rev-vdW-DF2 run on reaction TaCl5(g) + H2(g) + NH3(g) → TaN(s) + 5 HCl(g) (remark: this method missed its lab check, putting depositions too far uphill) finished: electronic reaction energy = 2.17 eV, reaction free energy with each gas at 1 bar (200 °C) = 0.73 eV, reaction free energy with each gas at 1 bar (300 °C) = 0.49 eV, reaction free energy with each gas at 1 bar (400 °C) = 0.25 eV
optB88-vdW//rev-vdW-DF2 run on reaction RuCp2(g) + 5/2 AlH(CH3)2(g) → RuAl(s) + 3/2 Al(CH3)3(g) + 7/2 CH3CCH(g) (remark: this method missed its lab check, putting depositions too far uphill) finished: electronic reaction energy = 2.14 eV, reaction free energy with each gas at 1 bar (200 °C) = 0.75 eV, reaction free energy with each gas at 1 bar (300 °C) = 0.45 eV, reaction free energy with each gas at 1 bar (400 °C) = 0.14 eV
r2SCAN+rVV10//rev-vdW-DF2 run on reaction NiCp(NO)(g) + 11/2 O2(g) → Ni(s) + 5 CO2(g) + 3/2 H2(g) + NO(g) + H2O(g) (remark: this method missed its lab check, putting depositions too far uphill) finished: electronic reaction energy = -21.63 eV, reaction free energy with each gas at 1 bar (200 °C) = -22.87 eV, reaction free energy with each gas at 1 bar (300 °C) = -23.09 eV, reaction free energy with each gas at 1 bar (400 °C) = -23.33 eV
RPBE//rev-vdW-DF2 run on reaction Ir(MeCp)(cod)(g) + 51/10 N2H4(g) → Ir(s) + 51/5 HCN(g) + 7 H2(g) + 19/5 CH4(g), cod: 1,5-cyclooctadiene (remark: this method missed its lab check, putting depositions too far uphill) finished: electronic reaction energy = 5.53 eV, reaction free energy with each gas at 1 bar (200 °C) = -7.67 eV, reaction free energy with each gas at 1 bar (300 °C) = -9.88 eV, reaction free energy with each gas at 1 bar (400 °C) = -12.11 eV
RPBE//rev-vdW-DF2 run on the reaction WOF4(g) + SiH(CH3)3(g) → W(s) + SiF4(g) + CO(g) + H2(g) + 2 CH4(g) (remark: this method missed its lab check, putting depositions too far uphill) finished: electronic reaction energy = -0.82 eV, reaction free energy with each gas at 1 bar (200 °C) = -2.69 eV, reaction free energy with each gas at 1 bar (300 °C) = -3.03 eV, reaction free energy with each gas at 1 bar (400 °C) = -3.38 eV
rev-vdW-DF2 run on net reaction RhH(PF₃)₄ + 9/2 O₃ → Rh + 4 POF₃ + 9/2 O₂ + 1/2 H₂O (solid Rh, all other species gaseous) (remark: this method missed its lab check, putting depositions too far uphill) finished: electronic reaction energy = -16.31 eV, reaction free energy with each gas at 1 bar (200 °C) = -18.43 eV, reaction free energy with each gas at 1 bar (300 °C) = -18.89 eV, reaction free energy with each gas at 1 bar (400 °C) = -19.33 eV
r2SCAN+rVV10//rev-vdW-DF2 run on reaction Ni(iPr-dad)2(g) + Al(CH3CH(CH2)CH3)3(g) → NiAl(s) + 2 iPr-dad(g) + 3 CH3C(CH2)CH3(g) + 3/2 H2(g), iPr-dad: 1,4-diisopropyl-1,4-diazabutadiene (remark: this method missed its lab check, putting depositions too far uphill) finished: electronic reaction energy = 1.92 eV, reaction free energy with each gas at 1 bar (200 °C) = -2.10 eV, reaction free energy with each gas at 1 bar (300 °C) = -2.83 eV, reaction free energy with each gas at 1 bar (400 °C) = -3.56 eV
RPBE//rev-vdW-DF2 run on reaction CoCp(CO)2(g) + 9/2 chd(g) → Co(s) + 9/2 C6H6(g) + 5/2 C2H4(g) + 2 CO(g) + 2 H2(g), chd: 1,3-cyclohexadiene (remark: this method missed its lab check, putting depositions too far uphill) finished: electronic reaction energy = -0.13 eV, reaction free energy with each gas at 1 bar (200 °C) = -4.30 eV, reaction free energy with each gas at 1 bar (300 °C) = -5.03 eV, reaction free energy with each gas at 1 bar (400 °C) = -5.77 eV
rev-vdW-DF2 run on the reaction Mo(PhEt)2(g) → Mo(s) + PhEt(g) + cyclo[C(CHCH2)CHCHCHCHCH](g) + H2(g), PhEt: ethylbenzene (remark: this method missed its lab check, putting depositions too far uphill) finished: electronic reaction energy = 0.06 eV, reaction free energy with each gas at 1 bar (200 °C) = -1.78 eV, reaction free energy with each gas at 1 bar (300 °C) = -2.12 eV, reaction free energy with each gas at 1 bar (400 °C) = -2.45 eV
optB88-vdW//rev-vdW-DF2 run on the reaction 18/7 Mo5Si3(s) + MoH2Cp2(g) → 27/7 MoSi2(s) + 10 MoC(s) + 6 H2(g) (remark: this method missed its lab check, putting depositions too far uphill) finished: electronic reaction energy = -3.09 eV, reaction free energy with each gas at 1 bar (200 °C) = -6.59 eV, reaction free energy with each gas at 1 bar (300 °C) = -7.04 eV, reaction free energy with each gas at 1 bar (400 °C) = -7.51 eV
RPBE//rev-vdW-DF2 run on reaction Cu(dmap)2(g) + 2 Al(C2H5)3(g) → Cu(s) + 2 Al(C2H5)2(dmap)(g) + 2 C2H4(g) + H2(g), dmap: 1-dimethylamino-2-propoxide (remark: this method missed its lab check, putting depositions too far uphill) finished: electronic reaction energy = -2.61 eV, reaction free energy with each gas at 1 bar (200 °C) = -3.79 eV, reaction free energy with each gas at 1 bar (300 °C) = -3.99 eV, reaction free energy with each gas at 1 bar (400 °C) = -4.19 eV
optB88-vdW//rev-vdW-DF2 run on reaction 2 Ni(PF3)4(g) + 3 Al(C2H5)3(g) → Ni2Al3(s) + 8 PF3(g) + 9 C2H4(g) + 9/2 H2(g) (remark: this method missed its lab check, putting depositions too far uphill) finished: electronic reaction energy = 8.80 eV, reaction free energy with each gas at 1 bar (200 °C) = -3.87 eV, reaction free energy with each gas at 1 bar (300 °C) = -6.14 eV, reaction free energy with each gas at 1 bar (400 °C) = -8.38 eV